First-principles data

We ran r²SCAN+rVV10 on Y₃CaK₃Te₇ (space group R3m) and found that its E_form is -1.7 eV atom⁻¹.
When In2AlN2 (space group R-3m) is calculated with DFT (r2SCAN), the E_form is -0.5 eV atom⁻¹.
When Mn₅O₈ (space group C2/m) is calculated with r²SCAN+U, the E_form is -2.0 eV atom⁻¹.
We ran DFT-PBEsol on Ga₂In₄Co₆Sc (space group P6/mmm) and found that its E_form is -0.2 eV atom⁻¹.
When GaAgAu₂ (space group I4̄) is calculated with DFT (r2SCAN), the E_form is -0.1 eV atom⁻¹.
We ran DFT (r2SCAN) on IrBa₃O₅ (space group C2/c) and found that its E_form is -2.3 eV atom⁻¹.
When AuMoGeP₃ (space group R3m) is calculated with r²SCAN+rVV10, the E_form is -0.2 eV atom⁻¹.
We ran DFT (r2SCAN) on Sc2Si (space group P2/c) and found that its E_form is -0.7 eV atom⁻¹.
We ran r²SCAN+rVV10 on SiSO₄ (space group P1) and found that its E_form is -2.0 eV atom⁻¹.
We ran DFT (r2SCAN) on CuBa₄O₄ (space group Cmc2₁) and found that its E_form is -2.4 eV atom⁻¹.
We ran r²SCAN+rVV10 on CTeO₅ (space group P1̄) and found that its E_form is -1.1 eV atom⁻¹.
We ran DFT (r2SCAN) on Cu2SiO5 (space group P-1) and found that its E_form is -1.4 eV atom⁻¹.